{"formula": "the reaction AlH3(N(CH3)3)* → AlH3* + N(CH3)3* on Al/Co-terminated CoAl(110) precovered with 6.6 CO per nm²", "case": "0.91 nm² cell", "xc": "optB88-vdW//rev-vdW-DF2", "remark": "the same calculation in rev-vdW-DF2 missed its lab check on clean surfaces' barriers; no saddle, and the path may rise further", "energy of the highest point on the proposed path relative to the adsorbed reactant [eV]": 1.32, "peak energy of the proposed reaction pathway with respect to the gaseous reactant [eV]": -1.58}
{"formula": "the reaction HCOOH* → COOH* + H* on Ru(10-15) precovered with 2.4 Me-amd per nm²", "case": "1.69 nm² cell, Me-amd: N,N'-dimethylacetamidinate", "xc": "RPBE//rev-vdW-DF2", "remark": "no saddle, as the path falls straight to the products; the reactant is unbound in this method, so this means little", "energy of the highest point on the proposed path relative to the adsorbed reactant [eV]": 0.35}
{"formula": "reaction Mo((CH3)3CN)(N(CH3)2)* → Mo(N(CH3)2)* + (CH3)3CN* on Mo/Si-terminated tetragonal MoSi2(110)", "xc": "optB88-vdW//rev-vdW-DF2", "remark": "the same calculation in rev-vdW-DF2 missed its lab check; no saddle, and the path may rise further", "energy of the highest point on the proposed path relative to the adsorbed reactant [eV]": 0.98}
{"formula": "elementary step SiHF3* + * → SiF3* + H* on Rh(100)", "xc": "RPBE//rev-vdW-DF2", "remark": "it probably has a faster way to split; no saddle was found on the path; the reactant is unbound in this method, so this means little; the top lies below the separated reactants or products", "energy of the highest point on the proposed path relative to the adsorbed reactant [eV]": -0.04}
{"formula": "adsorbed SiH3OCH(CH3)2 splitting into adsorbed CH3CH(CH3)O and SiH3 on the C54-TiSi2(131) slab (Si/Ti-terminated, axes a < b < c)", "xc": "rev-vdW-DF2", "remark": "this method missed its lab check; no saddle, as the path falls straight to the products; the top lies below the separated reactants or products", "energy of the highest point on the proposed path relative to the adsorbed reactant [eV]": -0.02, "peak energy of the proposed reaction pathway with respect to the gaseous reactant [eV]": -1.94}
{"formula": "breakdown of Mo(CH2CHCHCH2)3 already adsorbed on molybdenum (110) into Mo(CH2CHCHCH2)2* and CH2CHCHCH2*", "xc": "r2SCAN+rVV10//rev-vdW-DF2", "remark": "the same calculation in rev-vdW-DF2 missed its lab check; the barrier may be far too high, as the path may not begin at the reactant's lowest pose; no saddle, as the path falls straight to the products", "energy of the highest point on the proposed path relative to the adsorbed reactant [eV]": 1.44}
{"formula": "RuO4* → RuO3* + O* on Ru/Si-terminated CsCl-type RuSi(110) with 14.4 Si/nm² preadsorbed", "case": "surface cell area 0.97 nm²", "xc": "rev-vdW-DF2", "remark": "this method missed its lab check on clean surfaces' barriers; the surface itself rearranges; the layer rearranges into a higher form than its reference, and a lower one may exist; it may split as it lands; the barrier may be far too high, as the top wasn't joined to the reactant; no saddle, as the path falls straight to the products; further bonds break past the saddle", "energy of the highest point on the proposed path relative to the adsorbed reactant [eV]": 0.55}
{"formula": "*Ir(CH2CHCH2)(CO)3 → *Ir(CH2CHCH)(CO)3 + *H on NH*-precovered Ir(211), 7.7 NH* nm⁻²", "case": "surface cell area 1.82 nm²", "xc": "RPBE//rev-vdW-DF2", "remark": "an adsorbed state may be short-lived; it may split as it lands; the barrier may be far too high, as the path may not begin at the reactant's lowest pose; the barrier may be far too high, as the top wasn't joined to the reactant; no saddle, as the path falls straight to the products; further bonds break past the saddle", "energy of the highest point on the proposed path relative to the adsorbed reactant [eV]": 1.22}